Simulation summary

gas-phase protolysis Ir(acac)(cod) + (CH3)2NNH2 → Ir(CH3N(CH3)NH)(cod) + Hacac, Hacac: acetylacetone (enol), acac: acetylacetonate, cod: 1,5-cyclooctadiene; ωB97X-D3(BJ); Ir–O bond distance (reacting bond, first reactant) 2.06 Å; first-reactant Mayer bond order for the Ir–O bond that undergoes reaction 0.87; Ir Hirshfeld charge (first reactant) 0.20 e; d(H–N) of the reacting bond in the second reactant 1.01 Å; Mayer bond index for the H-N bond that reacts in the second reactant 0.99
gas-phase ligand exchange Ir(acac)(cod) + SiH(CH3)3 → IrH(cod) + Si(CH3)3(OC(CH3)(CHC(CH3)(O))), acac: acetylacetonate, cod: 1,5-cyclooctadiene; ωB97X-D3(BJ); Ir–O bond distance (reacting bond, first reactant) 2.06 Å; first-reactant Mayer bond order for the Ir–O bond that undergoes reaction 0.87; Ir Hirshfeld charge (first reactant) 0.20 e; d(Si–H) of the reacting bond in the second reactant 1.49 Å; Mayer bond index for the Si-H bond that reacts in the second reactant 0.94; q_Hirshfeld(Si) in reactant 2 0.36 e